Calculated properties

[r2SCAN meta-GGA] Si (space group Fd-3m), Ti on Si's site at the Frank partial of interstitial type, Burgers vector 1/3⟨111⟩, line along ⟨110⟩, fault plane (111), core structure: 5/7 ring, with every atom fourfold, one defect per 15.4 Å of line (remark: this method missed its lab check): defect–dislocation binding energy for q = 0, positive for attraction = 1.85 eV